Simulation summary

reaction Mo(NH2)4(g) + e⁻ → Mo(NH2)3⁻(g) + NH2(g); ωB97M-V//ωB97X-D3(BJ) (remark: not checked against measurements); 0 K thermochemical limit for the reaction: 2.73 eV
gas-phase dissociative ionization e⁻ + GaH2(NHtBu) → GaH(NHtBu) + H⁺ + 2 e⁻; ωB97M-V//ωB97X-D3(BJ) (remark: not checked against measurements); 0 K thermochemical limit for the reaction: 16.91 eV
gas-phase DEA reaction IrF(NH2) + e⁻ → Ir(NH2)⁻ + F; ωB97M-V//ωB97X-D3(BJ) (remark: not checked against measurements; a ground state's spin is unsure); 0 K thermochemical limit for the reaction: 3.80 eV
reaction ClNO2(g) + e⁻ → NO2⁺(g) + Cl⁻(g) + e⁻; PBE0-D3(BJ)//ωB97X-D3(BJ) (remark: not checked against measurements); 0 K thermochemical limit for the reaction: 7.67 eV
gas-phase dissociative ionization e⁻ + AlH2(hmds) → AlH(hmds)⁺ (rearranged) + H + 2 e⁻, hmds: bis(trimethylsilyl)amido; PBE0-D3(BJ)//ωB97X-D3(BJ) (remark: not checked against measurements); 0 K thermochemical limit for the reaction: 8.99 eV
gas-phase DEA channel As(SiH3)2 + e⁻ → As(SiH3) + SiH3⁻; B2GP-PLYP-D3(BJ)//ωB97X-D3(BJ) (remark: not checked against measurements); 0 K thermochemical limit for the reaction: 1.41 eV
the gas-phase ion-pair formation e⁻ + EtOH → C2H5⁺ + OH⁻ + e⁻, parent molecule: ethanol; r2SCAN-D4//ωB97X-D3(BJ) (remark: not checked against measurements); 0 K thermochemical limit for the reaction: 10.35 eV
gas-phase DEA reaction GeFI2 + e⁻ → GeI2⁻ + F; CCSD(T)//ωB97X-D3(BJ) (remark: not checked against measurements); 0 K thermochemical limit for the reaction: 1.55 eV